Calculations on layered hexagonal (held flat) GaN with Cr on 25% of the cation sites (stress-free, one quasi-random Ga36Cr12N48 cell) with r²SCAN+rVV10 (remark: not checked against measurements; a structure has almost no gap, so the k-mesh may be too coarse; an electronic state is unsure) yield a relative energy with respect to the wurtzite phase of 270.7 meV per formula unit. Calculations on layered hexagonal Zn0.67Mg0.33O, held flat, with Al substituted on 12.5% of cation sites and 6.25% of cation sites left vacant for charge compensation (unstressed, disorder represented by a single Zn23Mg16Al6O48 quasirandom cell) with r²SCAN (remark: not checked against measurements) yield a relative energy with respect to the wurtzite phase of 10.0 meV per formula unit. Calculations on zinc blende ZnO with S on 8.33% of the anion sites (stress-free, Zn48O44S4 cell) with DFT-LDA (remark: not checked against measurements) yield a relative energy with respect to the wurtzite phase of 14.7 meV per formula unit. Calculations on sphalerite-structure AlN:(Sr,Sn) with 12.5 at.% Sr and 12.5 at.% Sn relative to all cations (unstressed, disorder represented by a single Al36Sr6Sn6N48 quasirandom cell) with DFT-LDA (remark: not checked against measurements) yield a relative energy with respect to the wurtzite phase of 37.3 meV per formula unit. Calculations on the planar-constrained layered hexagonal phase of AlN with 2.08% of the cations replaced by Si and 2.08% of the anions by C (unstressed, disorder represented by a single Al47SiCN47 quasirandom cell) with DFT-LDA (remark: not checked against measurements) yield a relative energy with respect to the wurtzite phase of 194.4 meV per formula unit. Calculations on rock salt Zn0.67Mg0.33O with In on 8.33% of the cation sites and compensating vacancies on 4.17% of the cation sites (stress-free, one quasi-random Zn26Mg16In4O48 cell) with r²SCAN+rVV10 (remark: this method missed its lab check) yield a relative energy with respect to the wurtzite phase of -47.8 meV per formula unit. With r²SCAN, we obtain for Al0.75Sc0.25N in the NaCl (B1) structure containing 4.17% magnesium and 4.17% hafnium on the metal sites (unstressed, disorder represented by a single Al32Sc12Hf2Mg2N48 quasirandom cell) (remark: the same calculation in r2SCAN+rVV10 missed its lab check) a relative energy with respect to the wurtzite phase of 164.2 meV per formula unit. Calculations on GaN with dual cation substitution by Mg (16.7%) and Ta (8.33%) in the layered-hexagonal (h-BN-type) phase, layers held planar (unstressed, disorder represented by a single Ga36Mg8Ta4N48 quasirandom cell) with GGA-PBEsol (remark: not checked against measurements) yield a relative energy with respect to the wurtzite phase of 300.4 meV per formula unit. With DFT-LDA, we obtain for zinc-blende-type BeO alloyed with Zn at a cation fraction of 33.3% (unstressed, disorder represented by a single Be32Zn16O48 quasirandom cell) (remark: not checked against measurements) a relative energy with respect to the wurtzite phase of -4.0 meV per formula unit.